DFT results

compound; space group; functional; D_calc [g cm⁻³]; experiment
orthorhombic Er3Pt; Pnma; DFT-r2SCAN; 11; -
orthorhombic C12H12NaO12Sm; C2221; r2SCAN+rVV10; 2.23; -
orthorhombic NaPF6·H2O; Pnna; DFT-r2SCAN; 2.50; NaPF6(H2O) (phase not stated): density 2.369 g/cm³ (292 K)
hexagonal W2MoSe2S4; P-6m2; r2SCAN+rVV10; 7.10; -